Simulation summary

Task: estimate the r²SCAN+rVV10 result for the etch step *Al + *NH2 + HF(g) + NH3(g) → *Al-F + NH3(g) + NH3(g) (HF turning NH2 into NH3, with NH3 as the proton's relay) on AlN(10-10), with one NH2 on each top Al and one H on each top N (0.93 nm² cell).
Answer: ZPE correction to the coadsorption energy of both molecules before reaction 0.14 eV and ZPE correction to the reaction energy (separated reactants → separated products) 0.04 eV

Q: What does r²SCAN+rVV10 give for the etch step (*N)2(*NH)SiCl + HF(g) + HF(g) → (*N)(*NH)SiClF + *NH + HF(g) (HF breaking the Si-N back bond (to *N), with a second HF as the proton's relay) on β-phase Si$_{3}$N$_{4}$ (0001) surface functionalized with chlorine at 6.0 atoms/nm² and NH at 6.0 groups/nm² (1.50 nm² cell)?
A: The ZPE correction to the coadsorption energy of both molecules before reaction is 0.12 eV and the ZPE correction to the reaction energy (separated reactants → separated products) is 0.11 eV.